First-principles data

rev-vdW-DF2 predicts that NH₂* + O* -> NH* + OH* on Rh (100) (remark: not checked against measurements) has a reaction energy with each species adsorbed separately of -0.20 eV.
DD-PBE0 on HSE06 geometries gives an Irᵢ center in wurtzite GaN (P6₃mc, #186) (charge 0, spin 1/2, about Cs symmetry, nucleus: Ga with 4 N at 1.95 to 1.99 Å and 1 Ir at 2.58 Å, 2.58 Å from the atom with the most spin, mean of 2 alike) a nuclear quadrupole coupling constant (NQCC) of gallium-69 of 12.2 MHz and a site spin magnetisation (Voronoi-cell integration) of -0.001 electrons.
r2SCAN gives N(O)-F(O) in ZrSiO₄ (I4₁/amd, #141) (charge state 0) (remark: such values missed their lab check) a mean initial-state O 1s binding energy shift of 2 atoms at 3.9 Å from the defect centre, relative to the pristine crystal of -0.11 eV, an initial-state chemical shift of the oxygen 1s binding energy for one atom 4.1 Å from the centre of the defect, referenced to the perfect lattice of -0.11 eV, an initial-state chemical shift of the oxygen 1s binding energy for one atom 5.1 Å from the centre of the defect, referenced to the perfect lattice of 0.13 eV, an initial-state chemical shift of the oxygen 1s binding energy for one atom 5.4 Å from the centre of the defect, referenced to the perfect lattice of 0.32 eV and an initial-state chemical shift of the oxygen 1s binding energy for one atom 5.5 Å from the centre of the defect, referenced to the perfect lattice of -0.25 eV.
LAK on r²SCAN geometries gives an O atom (of a hydroxyl; neighbours In at 2.20 Å (which has 5 O), In at 2.32 Å (6 O), In at 2.41 Å (6 O); H at 1.027 Å; 1.03 Å from the defect) at an O vacancy holding two H (charge +2; as one H on metal and a hydroxyl; the missing O was bonded to 2 In and 2 Zn; nearest metals Zn at 2.2 Å, In at 2.2 Å, Zn at 2.3 Å, In at 2.6 Å and In at 2.9 Å) in amorphous In-Zn-O with In:Zn = 2:1 (remark: such values missed their lab check; a learned potential made the glass; includes a lasting rearrangement of the glass; the sign means little, as η is near 1) a C_Q(¹⁷O) of 3.17 MHz and an EFG asymmetry parameter η of 0.93.
PBEsol gives a 2-atom Mn cluster on Ru(0001), with a full layer of H in fcc hollows (lowest form found, unreacted with the surface) (remark: the same calculation in r2SCAN+rVV10 missed its lab check; rests on an intact structure that is metastable against reacting with the surface) an E_b = [n E_adatom/slab − E_cluster/slab − (n − 1) E_slab]/n of 0.20 eV, an adatom detachment energy (one atom, final state an isolated adatom) of 0.40 eV and an E_b = (E_slab + n E_atom − E_cluster/slab)/n of 3.22 eV.
B2GP-PLYP-D3(BJ)//ωB97X-D3(BJ) gives the gas-phase dissociative ionization e⁻ + Co(CO)2(NO)(SMe2) → Co(CO)(NO)(SMe2) + CO⁺ + 2 e⁻ (remark: not checked against measurements) a thermochemical threshold at 0 K of 15.42 eV.
transition-state theory on RPBE//r²SCAN+rVV10 gives the etch step (*O)3SiCl + HF(g) → (*O)2SiClF + *OH (HF breaking the Si-O back bond) on SiO₂(101) (α-cristobalite, 4.9 Cl/nm²) (simulation box with 1.63 nm² in-plane area) (remark: r2SCAN+rVV10 missed its lab check on barriers) a log10 of the forward rate per vacant site (s⁻¹) from the gas at a reactant partial pressure of 1 Torr and 25 °C of -21.4, a log10 of the forward rate per vacant site (s⁻¹) from the gas at a reactant partial pressure of 1 Torr and 250 °C of -11.2 and a log10 of the forward rate per vacant site (s⁻¹) from the gas at a reactant partial pressure of 1 Torr and 600 °C of -5.7.
ωB97M-V//r²SCAN+rVV10 predicts that Ta(NtBu)(NEt2)3 adsorbed on fluorinated bixbyite Y2O3(111), with 3.1 bridging F per nm² (molecular adsorption, coverage 0.52 nm⁻²) (remark: not checked against measurements; a bond of the surface opens) has an E_slab+ads − E_slab − E_ads,free of -1.96 eV.